Calculated properties

Within r²SCAN+rVV10, Hf₀.₂₅Zr₀.₇₅O₂ in space group Pca2₁ (No. 29) (zero pressure, single Zr₂₄Hf₈O₆₄ SQS realization, lowest switching path found with all atoms free to move independently, 32 f.u.) is found to have a VTS per cation of 33.77 Å³ and a calculated energy band gap (at the transition state) of 4.74 eV.
Y-doped tetragonal (P42/nmc) HfO₂ with Y on 6.25% of cation sites and compensating vacancies on 1.56% of O sites (on a (111) polar-phase template at -2% epitaxial strain, in its own energetically favored orientation, one Hf₃₀Y₂O₆₃ quasirandom configuration) was studied in r²SCAN+rVV10 (remark: the tetragonal cell is distorted, and is tetragonal only on average), where its cell volume divided by the number of cation sites equals 33.43 Å³ and its average biaxial film stress σf (compressive negative) equals -1.4 GPa.